With r2SCAN, we obtain for Sc2Hf2N3 (C2/m) an electron occupation of the 3d subshell per scandium atom of 1.7, a barycentre of the filled part of the Sc 3d band referenced to the Fermi energy of -3.01 eV, an electron occupation of the 5d subshell per hafnium atom of 2.5, a barycentre of the filled part of the Hf 5d band referenced to the Fermi energy of -3.19 eV, an electron occupation of the 2p subshell per nitrogen atom of 4.2 and a barycentre of the filled part of the N 2p band referenced to the Fermi energy of -4.77 eV.
With r2SCAN, we obtain for Pd6Cu5S (Immm) an electron occupation of the 4d subshell per palladium atom of 9.4, a barycentre of the filled part of the Pd 4d band referenced to the Fermi energy of -2.94 eV, an electron occupation of the 3d subshell per copper atom of 9.8, a barycentre of the filled part of the Cu 3d band referenced to the Fermi energy of -2.20 eV, an electron occupation of the 3p subshell per sulfur atom of 4.3 and a barycentre of the filled part of the S 3p band referenced to the Fermi energy of -5.99 eV.
Calculations on Pd7SnAs2 (I4/mmm) with r2SCAN yield an electron occupation of the 4d subshell per palladium atom of 9.2, a barycentre of the filled part of the Pd 4d band referenced to the Fermi energy of -3.33 eV, an electron occupation of the 5s subshell per tin atom of 1.4, a barycentre of the filled part of the Sn 5s band referenced to the Fermi energy of -8.10 eV, an electron occupation of the 5p subshell per tin atom of 2.5 and a barycentre of the filled part of the Sn 5p band referenced to the Fermi energy of -4.23 eV.
Calculations on CaPaNb2O8 (I-4) with r2SCAN yield an electron occupation of the 6d subshell per protactinium atom of 1.4, a mean energy of the filled protactinium 6d states measured from the valence band edge of -6.90 eV, an electron occupation of the 5f subshell per protactinium atom of 1.7, a mean energy of the filled protactinium 5f states measured from the valence band edge of -2.42 eV, an electron occupation of the 4d subshell per niobium atom of 2.6 and a mean energy of the filled niobium 4d states measured from the valence band edge of -6.93 eV.
With r2SCAN+rVV10, we obtain for K2NpS3 (C2/m) an electron occupation of the 3p subshell per potassium atom of 6.0, a mean energy of the filled potassium 3p states measured from the valence band edge of -13.05 eV, an electron occupation of the 6d subshell per neptunium atom of 2.3, an electron occupation of the 5f subshell per neptunium atom of 3.9, a mean energy of the filled neptunium 5f states measured from the valence band edge of -0.69 eV and an electron occupation of the 3p subshell per sulfur atom of 4.8.
With r2SCAN+rVV10, we obtain for C10H8ClMnN3O2 (P-1) an electron occupation of the 3d subshell per manganese atom of 5.2, a mean energy of the filled manganese 3d states measured from the valence band edge of -1.86 eV, an electron occupation of the 2p subshell per carbon atom of 2.5, a mean energy of the filled carbon 2p states measured from the valence band edge of -5.84 eV, an electron occupation of the 2p subshell per oxygen atom of 4.7 and a mean energy of the filled oxygen 2p states measured from the valence band edge of -4.19 eV.
Calculations on C3H3CuN2 (P21/c) with r2SCAN+rVV10 yield an electron occupation of the 1s subshell per hydrogen atom of 0.6 and a mean energy of the filled hydrogen 1s states measured from the valence band edge of -6.68 eV.
With r2SCAN, we obtain for K3AgF4 (I4/mmm) an electron occupation of the 3p subshell per potassium atom of 6.0, a mean energy of the filled potassium 3p states measured from the valence band edge of -11.73 eV, an electron occupation of the 4d subshell per silver atom of 10, a mean energy of the filled silver 4d states measured from the valence band edge of -1.20 eV, an electron occupation of the 2p subshell per fluorine atom of 5.8 and a mean energy of the filled fluorine 2p states measured from the valence band edge of -2.80 eV.